Os2PtBe (space group F-43m) was studied in r²SCAN, where its calculated density equals 17.94 g/cm3, its decomposition energy ΔEd (compound minus competing phases) equals 769 meV/atom, its E_coh equals 6.04 eV/atom and its density of states at the Fermi level equals 0.50 per eV per atom.
Within r²SCAN+D4, Li6NCl3 (space group R-3) is found to have a calculated density of 1.75 g/cm3 and a decomposition energy ΔEd (compound minus competing phases) of 33 meV/atom.
Within r²SCAN, MoZnAl2 (space group I4/mmm) is found to have a calculated density of 6.11 g/cm3, an E_coh of 3.87 eV/atom and a density of states at the Fermi level of 0.069 per eV per atom.
NaBaSb (space group P-62m) was studied in HSE06, where its calculated min. direct gap equals 1.35 eV.
Within r²SCAN+rVV10, Pb2PoSe (space group R-3m) is found to have a frequency of the lowest-lying optical mode of 24 cm^-1 and a highest zone-centre vibrational frequency including the LO shift of 132 cm^-1.
Within r²SCAN+rVV10, MnCrTe2 (space group P42/mmc) is found to have a calculated density of 4.96 g/cm3 and an E_coh of 3.36 eV/atom.
Within r²SCAN, DyGaO3 (dysprosium orthogallate) (space group P63cm) is found to have a max. k_t² of 0.0 %, a maximum longitudinal piezoelectric coefficient d33 of 0.6 pC/N, a maximum longitudinal piezoelectric stress coefficient of 0.11 C/m2, a highest e31,f of a substrate-clamped film of 0.07 C/m2, a highest longitudinal piezoelectric g constant of 5.8 mV m/N and a largest ratio of the squared effective piezoelectric coefficient e31,f to the absolute permittivity of 0.0 GPa.
WSeS (tungsten sulfoselenide) (space group P-3m1) was studied in derived from a calculation of masses (PBEsol's bands fitted to HSE06's, with spin-orbit coupling), where its HSE06 limited electron DOS mass equals 1.74 m_e.